cubic RhV2 in #227; PBEsol; V/N 13 Å^3/atom
hexagonal TiN in #194, initial space group P63/mmc; HSEsol (remark: doubtful: it includes the strain energy of another functional's geometry); ΔE relative to the B1 phase 157.6 meV atom⁻¹
rhombohedral ZnPtSrBa in #160; vdW-DF3-opt1; V/N 33 Å^3/atom
Ba2ZnNAs in P21/m; PBEsol (remark: without LO-TO splitting); highest phonon wavenumber at q = 0 (without LO–TO splitting) 541 cm⁻¹
K4OBrI in I4mm; SevenNet-l3i5 (machine-learned potential); frequency of the lowest Γ-point optical mode (negative values denote imaginary frequencies) 39.34 cm⁻¹
trigonal ordered Ga0.5Al0.5Se0.5S0.5 in #156; TPSSh; calculated E_gap 2.2 eV
trigonal ordered CuGa0.5Al0.5O2 in #164, pressurized to 4 GPa; HSE06+BSE; binding energy E_bind of the lowest momentum-direct exciton 0.524 eV; optical gap (lowest bright exciton) 3.580 eV; BSE refractive index at 589 nm 2.480
HgSnSe in Cmme, +2% biaxial strain in the (001) plane, other dimensions held; rVV10; DOS within ~0.2 eV of E_F 0.126 states/eV per atom; avg. in-plane stress (+ = tension) 1.688 GPa